Calculated properties

[harmonic transition-state theory on RPBE//rev-vdW-DF2] reaction Ru(C6H6)(chd)* → Ru(cyclo[CCHCHCHCHCH])(chd)* + H* on Ru(0001) precovered with 1.3 chd per nm², 1.59 nm² cell, chd: 1,3-cyclohexadiene (remark: the search may have missed a lower arrangement of the layer; any barrier to entering the layer is left out; may be too fast, as any rise to the separated fragments isn't counted): log10 γ (reaction probability per gas-phase collision with the surface, no blocking by the layer, 300 °C) = -14.9
[harmonic transition-state theory on optB88-vdW//rev-vdW-DF2] splitting of HCOOH* into HCO* and OH* on the (110) face of molybdenum with preadsorbed chlorine at 5.3 × 10¹⁴ cm⁻², periodic surface cell of 1.12 square nanometres (remark: the same calculation in rev-vdW-DF2 missed its lab check on clean surfaces' barriers; the layer rearranges into a higher form than its reference, and a lower one may exist; any barrier to entering the layer is left out): log10 γ (reaction probability per gas-phase collision with the surface, no blocking by the layer, 300 °C) = 0.0